According to PET-OMAD-S (machine-learned potential), VIrAl2 (space group P4/mmm) has a volume of 13.9 Å³/atom.

At the hybrid DFT (HSE06) level, SnS2 (space group Fd-3m) (-3.6% uniaxial strain along [001], other dimensions held) shows a calculated smallest direct gap of 2.025 eV, an energy relative to the unstrained cell of 7.130 meV/atom and a uniaxial stress, positive in tension of -2.753 GPa. Experiment gives unstrained SnS2 (CdI2 type, P-3m1) a smallest direct gap of 2.88 eV (single crystal, forbidden direct transitions, optical absorption).